Computed values

Formula; Space group; System; Theory; Result
Ca2CdSbAs; Cmc21; temperature: 300; Boltzmann equation in PET-MAD, on a structure that the potential relaxed and DFT didn't; "share of the lattice thermal conductivity that is tunnelling between modes at 300 K by the Boltzmann equation in a learned potential 6.79 %; share of the heat-carrying phonons' scattering that is by four-phonon collisions at 300 K by the Boltzmann equation in a learned potential 5.6 %; free path beyond which half of the heat is carried at 300 K by the Boltzmann equation in a learned potential 25.8 nm; lattice thermal conductivity along a at 300 K by the Boltzmann equation in a learned potential 2.33 W/(m K); lattice thermal conductivity along b at 300 K by the Boltzmann equation in a learned potential 1.27 W/(m K); lattice thermal conductivity along c at 300 K by the Boltzmann equation in a learned potential 1.49 W/(m K)"
Y3BiO6; R-3; -; HSE06; calculated band gap 3.8 eV
Co3RhSn3Ge3Te6; R-3; -; AMSET without the carriers' screening of phonons (r2SCAN's bands fitted to HSE06's, with spin-orbit coupling); "share of polar phonons in the pure crystal's scattering of electrons at 300 K 90 %; ratio of the best axis's peak power factor with electrons at 300 K by AMSET to the worst axis's at that doping 1.2; peak power factor with electrons at 300 K by AMSET along the best axis 31.4 μW/(cm K²); conductivity with 10¹⁹ electrons per cm³ at 300 K by AMSET 43 S/cm; mobility with 10¹⁹ electrons per cm³ at 300 K by AMSET 27 cm²/(V s)"
Co5Si9P; R3m; spin-orbit: if heavy; r2SCAN; "phonon-limited resistivity at 300 K along the best direction in r2SCAN, with any correction for spin-orbit coupling 10.44 μΩ cm; ratio of the highest to the lowest resistivity by direction in r2SCAN, with any correction for spin-orbit coupling 1.56; phonon-limited resistivity at 77 K by Ziman's formula in r2SCAN, with any correction for spin-orbit coupling 1.04 μΩ cm; rise of the phonon-limited resistivity with temperature at 300 K in r2SCAN, with any correction for spin-orbit coupling 0.417 % per K; Drude lifetime of the electrons at 300 K in r2SCAN, with any correction for spin-orbit coupling 13.7 fs; plasma energy in r2SCAN, with any correction for spin-orbit coupling 5.49 eV"
Li6Zn2Ta5Sb5O30; P1; -; r2SCAN; net moment 0.0 μB per atom
KBa3Hf2Nb2O12(102) surface; P-4m2; -; r2SCAN+rVV10; surface energy 1.6 J/m²
CoNi; I41/amd; -; r2SCAN; bulk modulus 222 GPa
Cu9Al3Si; P-43m; -; r2SCAN; "density 7.10 g/cm³; energy above competing phases 25 meV/atom; cohesive energy 4.05 eV/atom; states at Fermi level 0.17 per eV per atom"
Ra3Sn(010) surface; Pnma; -; r2SCAN; work function 2.2 eV
Sc2B2N; R-3m; -; r2SCAN; "phonon-limited resistivity at 300 K along the best direction in r2SCAN 15.48 μΩ cm; ratio of the highest to the lowest resistivity by direction in r2SCAN 1.51; phonon-limited resistivity at 77 K by Ziman's formula in r2SCAN 0.50 μΩ cm; rise of the phonon-limited resistivity with temperature at 300 K in r2SCAN 0.537 % per K; Drude lifetime of the electrons at 300 K in r2SCAN 18.9 fs; plasma energy in r2SCAN 3.85 eV"
Se9S; P3121; -; r2SCAN+rVV10; "density 4.63 g/cm³; energy above competing phases 11 meV/atom; cohesive energy 2.73 eV/atom"
Sc4SbS3; P63/mmc; -; r2SCAN; net moment 0.0 μB per atom